Calculated properties

Q: What does r2SCANh give for Ca2ZnSi2O7 (P-421m)?
A: The formation energy from the elements is -3.0 eV atom⁻¹.

Task: estimate the SCAN result for cubic BaTiO3.
Answer: formation energy from the elements -3.4 eV atom⁻¹
Experiment gives BaTiO3 (P4mm) a formation enthalpy of -3.4405 eV/atom (298 K).